ordered WSe1.25S0.75 (Cm), -3.6% (100) biaxial strain / PBE+D3(BJ) / volume: 17.9 Å³/atom
LuCr6Ge6 (P6/mmm) / PBE / volume: 14.3 Å³/atom